A nickel dopant on an aluminum site in LiCd₂AlSe₄ in #82 (1 in every 5 substituted) was studied in GGA-PBEsol, where its substitution energy equals 3.16 eV.
Within MACE-MPA-0 (machine-learned potential), C substituting for B in Rb2B2Se7 in P-1 (1 in 8) is found to have a substitution energy of 2.74 eV.
A gold dopant on an iron site in L12 Fe₃Pt in #221 (1 in every 24 substituted) was studied in GGA-PBEsol, where its substitution energy equals 0.30 eV.
Within HSE, a manganese dopant on a lead site in pyrite-type PbO₂ (1 in every 8 substituted) (remark: doubtful: it includes the strain energy of another functional's geometry) is found to have a substitution energy of -1.39 eV.
Within HSE, Ta substituting for Sc in YScCu2Ga2 in P-3m1 (1 in 6) is found to have a substitution energy of 1.54 eV.
A phosphorus dopant on an antimony site in SnSb₂Te₄ in #166 (1 in every 8 substituted) was studied in HSE (remark: doubtful: it includes the strain energy of another functional's geometry), where its substitution energy equals 1.03 eV.
Within PET-MAD-S 1.6 (machine-learned potential), a niobium dopant on a scandium site in Sc₂ZnAl₃ in #166 (1 in every 8 substituted) is found to have a substitution energy of 0.74 eV.
Within HSE, a platinum dopant on a palladium site (site 3 of 3) in Pd₅Sn in #12 (1 in every 30 substituted) is found to have a substitution energy of 0.21 eV.
Within r²SCAN-L, a tin dopant on a niobium site (12-fold site) in Nb₅Te₄ in #87 (1 in every 15 substituted) (remark: doubtful: it includes the strain energy of another functional's geometry) is found to have a substitution energy of 0.99 eV.
Within r²SCAN+D3(BJ), a phosphorus dopant on a sulfur site (site 1 of 4) in TiMo₃S₄Se₄ in #156 (1 in every 16 substituted) is found to have a substitution energy of 1.67 eV.
Within SG4, a lead dopant on a niobium site in rock-salt NbC (1 in every 16 substituted) is found to have a substitution energy of 7.90 eV.
Within LDA, a cadmium dopant on an aluminum site (site 3 of 3) in NbIr₄Al₅ in #123 (1 in every 20 substituted) (remark: doubtful: it includes the strain energy of another functional's geometry) is found to have a substitution energy of 2.65 eV.
Within r²SCAN+rVV10, an oxygen dopant on a fluorine site (site 2 of 3) in CaCrF₅ in #15 (1 in every 20 substituted) (remark: doubtful: it includes the strain energy of another functional's geometry) is found to have a substitution energy of 2.59 eV.
Within HSE, a lead dopant on a germanium site in rhombohedral GeTe (1 in every 27 substituted) is found to have a substitution energy of -0.52 eV.
Within r²SCAN+rVV10, K substituting for Ba in NaBa3RuO6 in R-3c (1 in 12) (remark: not the ground state) is found to have a substitution energy of 3.69 eV.
Within r²SCAN+SOC, an arsenic dopant on a tellurium site (site 1 of 3) in ordered Sc₂S₀.₅Te₂.₅ in #2 (1 in every 15 substituted) (remark: doubtful: it includes the strain energy of another functional's geometry) is found to have a substitution energy of 0.71 eV.